Computed values

compound & symmetry & case & method & remark & result \\
\hline
PtPd$_4$Bi & C2/m & - & DFT (PBEsol) & - & density of states within about 0.4 eV of the Fermi level 0.782 states/eV per atom \\
RuIr3Si2 & Pmc21 & Au substituting for Ir (next to 6 Ir, 2 Ru and 5 Si), 1 in 12 & DFT (PBEsol) & - & density of states within about 0.4 eV of the Fermi level 0.506 states/eV per atom \\
Y4SiAs2Se & I-4m2 & Sb substituting for As (site 2 of 2), 1 in 8 & HSE06 hybrid DFT & - & density of states within about 0.4 eV of the Fermi level 0.121 states/eV per atom \\
La$_3$Rh$_9$B$_2$Ge & P-3m1 & substitutional C on the B site, 16.7% C & DFT (PBEsol) & - & density of states within about 0.4 eV of the Fermi level 0.536 states/eV per atom \\
Mg$_5$Pt$_3$ & I4/mcm & - & N12 & - & density of states within about 0.4 eV of the Fermi level 0.371 states/eV per atom \\
YbHg$_2$ & P6/mmm & substitutional Ta on the Yb site, 1 in 12 & vdW-DF2 & doubtful & density of states within about 0.4 eV of the Fermi level 0.607 states/eV per atom \\
Ti$_{10}$Sn$_7$ & P-31m & - & r2SCAN+SOC & - & density of states within about 0.4 eV of the Fermi level 0.819 states/eV per atom \\
Mg2VO4 & Fd-3m & Br substituting for O, 1 in 16 & DFT (PBEsol) & - & density of states within about 0.4 eV of the Fermi level 0.324 states/eV per atom; spin polarisation near the Fermi level 99.18 %; net spin moment of the cell 5 μB; largest spin moment on one atom 1.206 μB \\
In$_2$GaAs$_2$Sb & C2/m & - & HSE06 hybrid DFT & - & density of states within about 0.4 eV of the Fermi level 0.382 states/eV per atom \\
MgCuSb & Pnma & - & HSE06 hybrid DFT & - & density of states within about 0.4 eV of the Fermi level 0.083 states/eV per atom \\
MgLa$_{12}$Al$_3$ & P4/mmm & neutral Mg-on-La antisite defect (site 1 of 5), 32-atom cell & r2SCAN meta-GGA & - & density of states within about 0.4 eV of the Fermi level 1.127 states/eV per atom \\
cubic Ti$_3$Sb & - & - & r2SCAN meta-GGA & - & density of states within about 0.4 eV of the Fermi level 1.403 states/eV per atom \\
Ta$_2$AlC MAX phase & - & substitutional Be on the Al site, 1 in 8 & HISS+SOC & - & density of states within about 0.4 eV of the Fermi level 0.235 states/eV per atom \\
Zr2N & P-3m1 & neutral H interstitial, 27-atom cell & HSE06 hybrid DFT & - & density of states within about 0.4 eV of the Fermi level 0.541 states/eV per atom \\
Sc$_2$Ti$_2$N$_3$ & P-1 & - & HSE06 hybrid DFT & - & density of states within about 0.4 eV of the Fermi level 0.296 states/eV per atom \\
Ba$_6$Ga$_5$N & R-3c & neutral N-on-Ga antisite defect (4-fold site), 24-atom cell & HLE17 & - & density of states within about 0.4 eV of the Fermi level 0.578 states/eV per atom \\
Ag5Au3Sn & Imm2 & - & HSE06 hybrid DFT & - & density of states within about 0.4 eV of the Fermi level 0.225 states/eV per atom; energy of mixing from Ag8Sn and Au8Sn in the I4/mmm structure -45.74 meV/atom \\
SrTiVO$_5$ & C2/c & neutral vanadium-site vacancy, 32-atom cell & DFT (PBEsol) & - & density of states within about 0.4 eV of the Fermi level 0.129 states/eV per atom; spin polarisation near the Fermi level -49.84 %; net spin moment of the cell 1 μB; largest spin moment on one atom 0.187 μB \\
Sc$_3$CP & Cmcm & substitutional S on the C site, 1 in 6 & HSE06 hybrid DFT & doubtful: the average over energy may be far from the value at the Fermi level itself, and can even change the other way & density of states within about 0.4 eV of the Fermi level 0.493 states/eV per atom \\
CuMnZrS$_4$ & Imma & neutral Cu-on-Zr antisite defect, 28-atom cell & GAM & - & density of states within about 0.4 eV of the Fermi level 0.414 states/eV per atom; spin polarisation near the Fermi level 63.76 %; net spin moment of the cell 13.03 μB; largest spin moment on one atom 3.931 μB \\
PdIn$_2$ & Fddd & - & r2SCAN+SOC & - & density of states within about 0.4 eV of the Fermi level 0.336 states/eV per atom \\
Pt7Cu & Fm-3m & Pb substituting for Pt (next to 2 Cu and 10 Pt), 14.3% Pb & DFT-LDA & - & density of states within about 0.4 eV of the Fermi level 0.688 states/eV per atom \\
ordered Zr$_{0.5}$Ti$_{0.5}$Se$_2$ & P2/m & - & r2SCAN meta-GGA & - & density of states within about 0.4 eV of the Fermi level 0.177 states/eV per atom \\
MgLa$_2$YO & P4/mmm & - & r2SCAN meta-GGA & - & density of states within about 0.4 eV of the Fermi level 0.809 states/eV per atom \\